| crystal | space group | case | functional | result |
|---|---|---|---|---|
| Au2Eu | Imma | recoil-free γ-ray resonance absorption by europium-151 | r²SCAN | isomer shift against EuF3 (Eu) -8.5 mm/s; quadrupole coupling (Eu) 3.83 mm/s; field gradient Vzz (Eu) 3.05 ×10²¹ V/m²; field gradient's asymmetry (Eu) 0.67 |
| C9H10EuN3O9 | P-1 | recoil-free γ-ray resonance absorption by europium-151 | r2SCAN+rVV10 | isomer shift against EuF3 (Eu) 1.5 mm/s |
| IrEuSr3O6 | R-3c | recoil-free γ-ray resonance absorption by europium-151 | r²SCAN | isomer shift against EuF3 (Eu) -0.7 mm/s |
| EuP6N12H4 | Fmm2 | 151Eu Mössbauer spectrum | r²SCAN | isomer shift against EuF3 (Eu) -13.8 mm/s; quadrupole coupling (Eu) -20.21 mm/s; field gradient Vzz (Eu) -16.1 ×10²¹ V/m²; field gradient's asymmetry (Eu) 0.04 |
| EuLiSb | Pnma | recoil-free γ-ray resonance absorption by europium-151 | r2SCAN+rVV10 | isomer shift against EuF3 (Eu) -10.6 mm/s; quadrupole coupling (Eu) 4.58 mm/s; field gradient Vzz (Eu) 3.64 ×10²¹ V/m²; field gradient's asymmetry (Eu) 0.45 |
| EuNpP2O8 | P-1 | recoil-free γ-ray resonance absorption by europium-151 | r²SCAN | isomer shift against EuF3 (Eu) -5.8 mm/s |
| Sr2EuTl3 | P4/mmm | 151Eu Mössbauer spectrum | r²SCAN | isomer shift against EuF3 (Eu) -8.7 mm/s; quadrupole coupling (Eu) 1.89 mm/s; field gradient Vzz (Eu) 1.50 ×10²¹ V/m²; field gradient's asymmetry (Eu) 0.02 |
| TlEu2Se3 | Immm | 151Eu Mössbauer spectrum | r2SCAN+rVV10 | isomer shift against EuF3 (Eu) -8.1 mm/s; quadrupole coupling (Eu) -2.02 mm/s; field gradient Vzz (Eu) -1.61 ×10²¹ V/m²; field gradient's asymmetry (Eu) 0.89 |